Simulation summary

PET-MAD-S 1.6 (machine-learned potential) predicts that beta-TiCu4 has a volume of 12.4 Å³/atom.
HSE06 gives a neutral Pt interstitial (Pt_i) in Pt2 Rh1 Zn4 (space group I4/mmm, No. 139) (vs. pure elements, 28 atoms/cell) (remark: doubtful: it includes the strain energy of another functional's geometry) a formation energy of -0.93 eV.